compound; system; functional; remark; result
adsorbed N2H4 on Si(111):Cl with every surface Si site bearing one Cl; 0.87 intact molecules per nm²; r2SCAN+rVV10; -; "sum of the net atomic Bader charges over the adsorbate 0.00 e; E_vac(after adsorption) − E_vac(before adsorption) 0.41 eV"
SiH2I adsorbed on Ni/Si-terminated NiSi(111) precovered with 5.2 I per nm²; 1.16 nm² cell; rev-vdW-DF2; an adsorbed state may be short-lived; "Bader net charge Q_ads -0.07 e; adsorbate-induced work function change -0.07 eV; highest unscaled harmonic adsorbate frequency ω_max 2166 cm⁻¹"
atomic N adsorbed on AlN(10-10), with one F on each top Al and one H on each top N; surface coverage 1.08 /nm²; r2SCAN+rVV10; a bond of the surface opens; "sum of the net atomic Bader charges over the adsorbate -1.51 e; E_vac(after adsorption) − E_vac(before adsorption) -0.01 eV; adsorbate magnetic moment, Hirshfeld spin analysis, magnitude 0.21 μB"
AlClF adsorbed on the (10-11) facet of Ni2Al3 with Al as the terminating layer; -; rev-vdW-DF2; -; "Bader net charge Q_ads -0.87 e; work function shift on adsorption at 1 adsorbate per 1.21 nm² 0.78 eV; highest unscaled harmonic adsorbate frequency ω_max 517 cm⁻¹"
adsorbed O3 on Me-amd-precovered (2.5 nm⁻²) Rh(111); 1.57 nm² cell, Me-amd: N,N'-dimethylacetamidinate; rev-vdW-DF2; "includes a transfer of charge that depends on the cell, and is probably overstated; an adsorbed state may be short-lived; only a state on top of the layer, and a chemisorbed one may have been missed; it may split as it lands"; "Bader net charge Q_ads -0.66 e; adsorbate-induced work function change 1.20 eV; highest unscaled harmonic adsorbate frequency ω_max 990 cm⁻¹"
CH2OH(ads) on N(CH3)2-precovered Mo(321) with a N(CH3)2 areal density of 3.6 × 10^14 cm⁻²; 1.11 nm² surface supercell; rev-vdW-DF2; -; "Bader net charge Q_ads -0.46 e; adsorbate-induced work function change -0.05 eV; highest unscaled harmonic adsorbate frequency ω_max 3064 cm⁻¹"
AlH2 adsorbed on the Al/Ru-terminated RuAl(110) surface; -; rev-vdW-DF2; -; "Bader net charge Q_ads 0.77 e; work function shift on adsorption at 1 adsorbate per 1.01 nm² 0.09 eV; highest unscaled harmonic adsorbate frequency ω_max 1868 cm⁻¹"
Ru(cymene)(chd) adsorbed on Ru(0001) precovered with 5.7 CO per nm²; 1.59 nm² cell, chd: 1,3-cyclohexadiene, cymene: p-cymene; rev-vdW-DF2; -; "Bader net charge Q_ads 0.22 e; adsorbate-induced work function change -1.46 eV; highest unscaled harmonic adsorbate frequency ω_max 3098 cm⁻¹"
SiH adsorbed on Pt(111); -; rev-vdW-DF2; -; "Bader net charge Q_ads 1.43 e; work function shift on adsorption at 1 adsorbate per 1.29 nm² -0.32 eV; highest unscaled harmonic adsorbate frequency ω_max 2134 cm⁻¹"
Zn(C2H5)2 adsorbed on Ir(111) precovered with 2.5 Me-amd per nm²; 1.61 nm² cell, Me-amd: N,N'-dimethylacetamidinate; rev-vdW-DF2; an adsorbed state may be short-lived; "Bader net charge Q_ads 0.03 e; adsorbate-induced work function change 0.22 eV; highest unscaled harmonic adsorbate frequency ω_max 3049 cm⁻¹"
SiHCl3 adsorbed on the C6H6-precovered, Si-terminated C54-TiSi2(111) surface (1.7 C6H6/nm²); 1.82 nm² surface supercell; rev-vdW-DF2; an adsorbed state may be short-lived; "Bader net charge Q_ads -0.07 e; adsorbate-induced work function change 0.14 eV; highest unscaled harmonic adsorbate frequency ω_max 2222 cm⁻¹"
SiHI2 adsorbed on Si-terminated PtSi(011) (axes b < a < c) precovered with 5.1 F per nm²; 1.58 nm² cell; rev-vdW-DF2; -; "Bader net charge Q_ads 0.39 e; adsorbate-induced work function change -0.25 eV; highest unscaled harmonic adsorbate frequency ω_max 2177 cm⁻¹"
CCCC(CF)O on the Al/Cu-terminated (101) facet of the θ phase of CuAl2; -; rev-vdW-DF2; the surface itself rearranges; "Bader net charge Q_ads -4.42 e; work function shift on adsorption at 1 adsorbate per 1.41 nm² 0.16 eV; highest unscaled harmonic adsorbate frequency ω_max 1334 cm⁻¹"
hexafluoroacetylacetone (enol) adsorbed on hydroxylated monoclinic HfO2(001), with 7.6 bridging OH per nm²; 0.95 intact molecules per nm²; r2SCAN+rVV10; at best metastable, as a reacted form is lower in r2SCAN+rVV10; "sum of the net atomic Bader charges over the adsorbate -0.27 e; E_vac(after adsorption) − E_vac(before adsorption) 0.14 eV"
SiH2I2 on Si-terminated NbSi2(10-12) with 6.5 Br atoms per nm² preadsorbed; 1.53 nm² surface supercell; rev-vdW-DF2; the surface itself rearranges; "Bader net charge Q_ads 0.02 e; adsorbate-induced work function change 0.05 eV; highest unscaled harmonic adsorbate frequency ω_max 2206 cm⁻¹"
CO adsorbed on fluorinated bixbyite Y2O3(111), with 9.3 F per nm²; coverage 0.52 per nm², intact; r2SCAN+rVV10; one of several forms of this termination; "sum of the net atomic Bader charges over the adsorbate 0.02 e; E_vac(after adsorption) − E_vac(before adsorption) -0.13 eV"
oxygen atom adsorbed on Co/Si-terminated CoSi (100) at a CO precoverage of 3.4 per nm²; 1.17 nm² surface supercell; rev-vdW-DF2; -; "Bader net charge Q_ads -1.31 e; adsorbate-induced work function change 0.15 eV; highest unscaled harmonic adsorbate frequency ω_max 674 cm⁻¹"
AlMe2(OiPr) adsorbed on Ge(100)-(2×1), with one Cl on each dimer atom; 0.78 intact molecules per nm²; r2SCAN+rVV10; at best metastable, as a reacted form is lower in r2SCAN+rVV10; "sum of the net atomic Bader charges over the adsorbate 0.02 e; E_vac(after adsorption) − E_vac(before adsorption) 0.16 eV"